DFT results

compound & space group & method & λ$_{dip}$ (reflectance) [nm] & dip reflectivity R$_{dip}$ [%] \\
\hline
CaPtGeSi & Cmcm & r²SCAN & 560 & 36 \\